DFT results

[r²SCAN+rVV10] BiY₅Te₅ (Cm, no. 8): density ρ = 6.20 g/cc, energy above the lowest-energy combination of other phases = 10 meV per atom, cohesion energy = 4.91 eV/atom, total DOS at the Fermi energy = 0.37 per eV per atom
[DFT-r2SCAN] Dy2Co2In (Cmmm): density ρ = 8.92 g/cc, energy above the lowest-energy combination of other phases = -14 meV per atom, total DOS at the Fermi energy = 0.56 per eV per atom
[DFT-r2SCAN] CuHg2AlTe4 (I-42m): density ρ = 6.67 g/cc, energy above the lowest-energy combination of other phases = 9 meV per atom, cohesion energy = 2.49 eV/atom
[r²SCAN+rVV10] MgZr6O12 (R-3): density ρ = 5.72 g/cc, energy above the lowest-energy combination of other phases = 67 meV per atom, cohesion energy = 7.35 eV/atom, total DOS at the Fermi energy = 0.20 per eV per atom
[DFT-r2SCAN] Sr3Al2O6 (R32): density ρ = 4.03 g/cc, energy above the lowest-energy combination of other phases = 28 meV per atom, cohesion energy = 5.88 eV/atom
[DFT-r2SCAN] TiFe₂Si (Fm3̄m, no. 225): density ρ = 6.93 g/cc, energy above the lowest-energy combination of other phases = -37 meV per atom, cohesion energy = 5.20 eV/atom
[DFT-r2SCAN] PrNi5B2 (Immm): density ρ = 8.20 g/cc, energy above the lowest-energy combination of other phases = 52 meV per atom, total DOS at the Fermi energy = 0.45 per eV per atom
[r²SCAN+rVV10] 4Hc-tantalum diselenide (P6₃mc, no. 186): density ρ = 8.41 g/cc [experiment: TaSe2 (2H, P63/mmc): density = 8.66 g/cm³]
[DFT-r2SCAN] Cu₉LaLi₂ (P4/mbm, no. 127): density ρ = 7.11 g/cc, energy above the lowest-energy combination of other phases = -18 meV per atom, cohesion energy = 3.62 eV/atom, total DOS at the Fermi energy = 0.33 per eV per atom
[DFT-r2SCAN] Sr3Ca3Ru4O14 (P1): density ρ = 5.55 g/cc, energy above the lowest-energy combination of other phases = 20 meV per atom, cohesion energy = 5.43 eV/atom, total DOS at the Fermi energy = 0.19 per eV per atom
[rev-vdW-DF2] Si3TeS2 (P3m1): density ρ = 3.73 g/cc, energy above the lowest-energy combination of other phases = 395 meV per atom
[DFT-r2SCAN] ZnMg₁₁La (C2/m, no. 12): density ρ = 2.60 g/cc, energy above the lowest-energy combination of other phases = 2 meV per atom, cohesion energy = 1.96 eV/atom, total DOS at the Fermi energy = 0.36 per eV per atom
[DFT-r2SCAN] In₃CuP₂Te₂ (P4̄m2, no. 115): density ρ = 5.39 g/cc, energy above the lowest-energy combination of other phases = 12 meV per atom, cohesion energy = 3.16 eV/atom
[DFT-r2SCAN] FeTe₈S₇O₃₂ (P1, no. 1): density ρ = 4.11 g/cc, energy above the lowest-energy combination of other phases = 154 meV per atom, cohesion energy = 3.85 eV/atom
[DFT-r2SCAN] Pd₅YTe (P4/mmm, no. 123): density ρ = 9.69 g/cc, energy above the lowest-energy combination of other phases = 13 meV per atom, cohesion energy = 4.48 eV/atom, total DOS at the Fermi energy = 0.38 per eV per atom
[DFT-r2SCAN] SnPd₆Hf (P4/mmm, no. 123): density ρ = 12.22 g/cc, energy above the lowest-energy combination of other phases = -1 meV per atom, cohesion energy = 4.98 eV/atom, total DOS at the Fermi energy = 0.19 per eV per atom
[r²SCAN+rVV10] Rb2WO4 (C2/m): density ρ = 5.03 g/cc, energy above the lowest-energy combination of other phases = -102 meV per atom, cohesion energy = 5.45 eV/atom
[DFT-r2SCAN] LiBa2ReN4 (P21/m): density ρ = 6.30 g/cc, energy above the lowest-energy combination of other phases = -133 meV per atom, cohesion energy = 5.02 eV/atom
[DFT-r2SCAN] PdSbTe (P2₁3, no. 198): density ρ = 8.18 g/cc, energy above the lowest-energy combination of other phases = -34 meV per atom, cohesion energy = 3.35 eV/atom, total DOS at the Fermi energy = 0.44 per eV per atom
[DFT-r2SCAN] La2Ga6Al (P-3m1): density ρ = 6.50 g/cc, energy above the lowest-energy combination of other phases = 34 meV per atom, cohesion energy = 3.74 eV/atom, total DOS at the Fermi energy = 0.27 per eV per atom
[r²SCAN+rVV10] Mg5SeS4 (R-3m): density ρ = 3.03 g/cc, energy above the lowest-energy combination of other phases = 8 meV per atom, cohesion energy = 4.05 eV/atom
[DFT-r2SCAN] Ir₇Ru₅ (Cm, no. 8): density ρ = 18.41 g/cc, energy above the lowest-energy combination of other phases = 22 meV per atom, cohesion energy = 6.81 eV/atom, total DOS at the Fermi energy = 0.93 per eV per atom
[DFT-r2SCAN] WZr₁₆Pb₁₅O₄₈ (P1, no. 1): density ρ = 7.98 g/cc
[DFT-r2SCAN] 3C-silver: density ρ = 10.36 g/cc, energy above the lowest-energy combination of other phases = 2 meV per atom, cohesion energy = 2.87 eV/atom, total DOS at the Fermi energy = 0.26 per eV per atom [experiment: density = 10.5 g/cm³ (pure), cohesive energy = 68 kcal/mol (at 0 K)]
[DFT-r2SCAN] Zr₂Dy₂N₃ (C2/m, no. 12): density ρ = 8.46 g/cc, energy above the lowest-energy combination of other phases = 39 meV per atom, total DOS at the Fermi energy = 0.33 per eV per atom
[DFT-PBEsol] Zr₁₅NdO₃₂ (P1, no. 1): density ρ = 5.90 g/cc, energy above the lowest-energy combination of other phases = 34 meV per atom, total DOS at the Fermi energy = 0.22 per eV per atom
[DFT-r2SCAN] AlNb₃C (Cmcm, no. 63): density ρ = 7.01 g/cc, energy above the lowest-energy combination of other phases = 5 meV per atom, cohesion energy = 6.62 eV/atom, total DOS at the Fermi energy = 0.41 per eV per atom
[DFT-r2SCAN] Er2(SeO3)3 (P-1): density ρ = 6.01 g/cc, energy above the lowest-energy combination of other phases = 10 meV per atom
[r²SCAN+rVV10] nickel(II) telluride (R3̄m, no. 166): density ρ = 7.37 g/cc, energy above the lowest-energy combination of other phases = 26 meV per atom, cohesion energy = 3.89 eV/atom, total DOS at the Fermi energy = 0.68 per eV per atom [experiment: NiTe (NiAs type, P63/mmc): density = 8.08 g/cm³ (powder, pycnometry); NiTe (P63/mmc): cohesive energy = 660 kJ/mol (heats of formation)]
[r²SCAN+rVV10] Ho₃GeTe₂ (Fddd, no. 70): density ρ = 8.39 g/cc, energy above the lowest-energy combination of other phases = -29 meV per atom, total DOS at the Fermi energy = 0.31 per eV per atom
[DFT-r2SCAN] LaCrAsO (P4/nmm): density ρ = 6.19 g/cc, energy above the lowest-energy combination of other phases = -24 meV per atom, cohesion energy = 5.31 eV/atom, total DOS at the Fermi energy = 0.51 per eV per atom
[DFT (LDA)] YZr2N3 (P-3m1): density ρ = 7.08 g/cc, energy above the lowest-energy combination of other phases = 4 meV per atom, total DOS at the Fermi energy = 0.26 per eV per atom